r2SCAN-D4//ωB97X-D3(BJ) predicts that the homogeneous gas reaction Ta(CH3)3Cl2 + SiF2 → Ta(SiClF2)(CH3)3Cl (bond insertion) (remark: the same calculation in ωB97M-V missed its lab check on transition metals' reaction enthalpies) has a H(products) − H(reactants) at 298 K of -89.1 kJ mol⁻¹.

ωB97M-V//ωB97X-D3(BJ) gives the gas-phase insertion Al(CH3CH(CH3)O)(CH3)2 + SiHCl → Al(CH3CH(CH3)O)(SiHClCH3)(CH3) a H(products) − H(reactants) at 298 K of -179.0 kJ mol⁻¹, a Gibbs free energy change for the reaction at 100 °C and 1 bar of -107.7 kJ mol⁻¹, a Gibbs free energy change for the reaction at 200 °C and 1 bar of -88.1 kJ mol⁻¹, a Gibbs free energy change for the reaction at 300 °C and 1 bar of -68.6 kJ mol⁻¹ and a Gibbs free energy change for the reaction at 400 °C and 1 bar of -49.1 kJ mol⁻¹.

CCSD(T)//ωB97X-D3(BJ) gives the vapor-phase ligand metathesis of GeH2(CH3)2 with Al(CH3)3 giving GeH(CH3)3 and AlH(CH3)2 (remark: not checked against measurements) a H(products) − H(reactants) at 298 K of 9.8 kJ mol⁻¹.

PBE0-D3(BJ)//ωB97X-D3(BJ) gives the oxidative addition reaction RuCl2(CO)2 + CH3OH → RuH(CH3O)Cl2(CO)2 in the gas phase (remark: the same calculation in ωB97M-V missed its lab check on transition metals' reaction enthalpies) a H(products) − H(reactants) at 298 K of 99.6 kJ mol⁻¹.

PBE0-D3(BJ)//ωB97X-D3(BJ) (ωB97X-V for some structures) gives the gas-phase oxidative addition Ru(cymene) + CH3OH → RuH(cymene)(CH3O) (cymene: p-cymene) (remark: the same calculation in ωB97M-V missed its lab check on transition metals' reaction enthalpies) a H(products) − H(reactants) at 298 K of -157.6 kJ mol⁻¹.

CCSD(T)//ωB97X-D3(BJ) gives the gas-phase proton-transfer reaction MoH(O)2Br + H2 → MoH2(O)2 + HBr (remark: the same calculation in ωB97M-V missed its lab check on transition metals' reaction enthalpies) a H(products) − H(reactants) at 298 K of 148.5 kJ mol⁻¹.

r2SCAN-D4//ωB97X-D3(BJ) predicts that the gas-phase abstraction SiH2I2 + O → SiHI2 + OH has a H(products) − H(reactants) at 298 K of -90.4 kJ mol⁻¹.

ωB97M-V//ωB97X-D3(BJ) predicts that the gas-phase protolysis SiH2(CH3)(N(CH3)2) + H2 → SiH3N(CH3)2 + CH4 has a H(products) − H(reactants) at 298 K of -10.1 kJ mol⁻¹, a Gibbs free energy change for the reaction at 100 °C and 1 bar of -18.7 kJ mol⁻¹, a Gibbs free energy change for the reaction at 200 °C and 1 bar of -20.9 kJ mol⁻¹, a Gibbs free energy change for the reaction at 300 °C and 1 bar of -22.7 kJ mol⁻¹ and a Gibbs free energy change for the reaction at 400 °C and 1 bar of -24.2 kJ mol⁻¹.